ordered MgS0.4Se0.4Te0.2 in I-4m2, #119; optB88-vdW; direction-averaged hole mass mh (harmonic mean) 0.699 m_0; GH 15.49 GPa; Hill-averaged Young's modulus 41.74 GPa; C11 74.36 GPa; C12 26.96 GPa
TiSi2O6 in C222, #21, -2.25% (100) biaxial strain; RPBE+U; direction-averaged hole mass mh (harmonic mean) 2.181 m_0
La3AgSiS7 in P63, #173; PBE+D3(BJ); direction-averaged hole mass mh (harmonic mean) 1.183 m_0
HfSn2SiO8 in Cmmm, #65, -1.5% (001) biaxial strain; DFT (PBEsol); direction-averaged hole mass mh (harmonic mean) 1.726 m_0; strain energy 6.288 meV/atom; avg. in-plane stress (+ = tension) -5.832 GPa
Cd2ZnF6 in Immm; DFT (PBE) (remark: doubtful); direction-averaged hole mass mh (harmonic mean) 3.342 m_0
Cs6CuAgO2 in P-6m2, #187, -1.5% (0001) biaxial strain; DFT (PBEsol) (remark: doubtful); direction-averaged hole mass mh (harmonic mean) 1.082 m_0
Si5GeN8 in Pm, +2.4% uniaxial strain along [010]; DFT-LDA; direction-averaged hole mass mh (harmonic mean) 0.991 m_0
KLaHfTiO6 in F-43m, #216, pressure: 9 GPa; r2SCAN meta-GGA (remark: doubtful); direction-averaged hole mass mh (harmonic mean) 1.272 m_0
ordered YIn0.5Ga0.5O3 in P-6m2, #187; WC; direction-averaged hole mass mh (harmonic mean) 1.148 m_0
Ba2SeI2 in Ibam; DFT (PBE) (remark: doubtful); direction-averaged hole mass mh (harmonic mean) 2.010 m_0
α-Si3N4, +1.6% uniaxial deformation along [0001]; DFT (PBEsol); direction-averaged hole mass mh (harmonic mean) 1.477 m_0; strain energy 3.095 meV/atom; uniaxial stress (+ tensile, − compressive) 5.984 GPa
ScGe2NbO8 in I-4, +2% uniaxial strain along [001]; DFT (PBE) (remark: doubtful); direction-averaged hole mass mh (harmonic mean) 1.540 m_0
ZnIn2Se4 in Aem2; r2SCAN meta-GGA (remark: doubtful); direction-averaged hole mass mh (harmonic mean) 0.310 m_0
Ba2ScNbO6 in P4/mmm, -3% biaxial strain in the (001) plane, other dimensions held; DFT (PBEsol) (remark: doubtful); direction-averaged hole mass mh (harmonic mean) 1.566 m_0
GeHfO4 in P21/m, #11, +1.5% uniaxial deformation along [100]; DFT (PBEsol) (remark: doubtful: the cell may not be fully relaxed); direction-averaged hole mass mh (harmonic mean) 3.008 m_0; strain energy 0.385 meV/atom; uniaxial stress (+ tensile, − compressive) 0.184 GPa
Pb2ZnS3 in P3m1; DFT (PBE); direction-averaged hole mass mh (harmonic mean) 0.711 m_0
Y2HfTiO7 in Cm, #8, -0.5% (100) biaxial strain; DFT (PBEsol); direction-averaged hole mass mh (harmonic mean) 1.528 m_0; strain energy 0.355 meV/atom; avg. in-plane stress (+ = tension) -0.568 GPa
Ca2ZrTiO6 in P4/mmm; DFT (PBE) (remark: doubtful); direction-averaged hole mass mh (harmonic mean) 1.316 m_0
Li2CuI3 in P-3m1, #164; PW91; direction-averaged hole mass mh (harmonic mean) 0.944 m_0
GaNbO4 in Pmc21, #26, sheared by +1.5% between the [100] and [010] axes; DFT (PBEsol); direction-averaged hole mass mh (harmonic mean) 3.734 m_0; strain energy 0.360 meV/atom; shear stress σs 0.522 GPa
MgZn4O5 in R-3m; PBE+D3(BJ) (remark: doubtful); direction-averaged hole mass mh (harmonic mean) 1.102 m_0
SnSiS4 in P3m1; DFT (PBE); direction-averaged hole mass mh (harmonic mean) 0.640 m_0
Cd4SeTe3 in Pmm2, -4.5% biaxial strain in the (100) plane; r2SCAN+rVV10; direction-averaged hole mass mh (harmonic mean) 0.225 m_0
PbSe, 2D form, isotropic in-plane strain of -1%; DFT (PBEsol); direction-averaged hole mass mh (harmonic mean) 0.103 m_0; strain energy 2.769 meV/atom; mean in-plane 2D stress (positive = tensile) -0.913 N/m
SnGe4SeTe4 in R3m, +2.4% biaxial strain in the (0001) plane, other dimensions held; rVV10 (remark: doubtful); direction-averaged hole mass mh (harmonic mean) 0.325 m_0
Ca5CdO6 in Cm; DFT (PBEsol) (remark: doubtful); direction-averaged hole mass mh (harmonic mean) 2.066 m_0
TiGeN2O in Cm, #8, sheared by +1.5% between the [001] and [010] axes; r2SCAN meta-GGA; direction-averaged hole mass mh (harmonic mean) 1.371 m_0; strain energy 0.271 meV/atom; shear stress σs 0.414 GPa
Mo3S5Te, sheet, +2% biaxial strain in its plane; GFN1-xTB (tight binding); direction-averaged hole mass mh (harmonic mean) 1.283 m_0; strain energy 7.275 meV/atom; mean in-plane 2D stress (positive = tensile) 1.805 N/m
ordered GeS0.25Se0.5Te0.25 in Pm, #6, -1% (001) biaxial strain; DFT (PBEsol); direction-averaged hole mass mh (harmonic mean) 0.258 m_0
InGaAlP3 in C2221, #20; PW91; direction-averaged hole mass mh (harmonic mean) 0.246 m_0
ordered In0.75Ga0.25Se0.5S0.5 in P3m1, #156, -3% (0001) biaxial strain; PBE+D3(BJ); direction-averaged hole mass mh (harmonic mean) 0.329 m_0; strain energy 14.71 meV/atom; avg. in-plane stress (+ = tension) -3.046 GPa
antifluorite Be2C; DFT (PBEsol); direction-averaged hole mass mh (harmonic mean) 0.298 m_0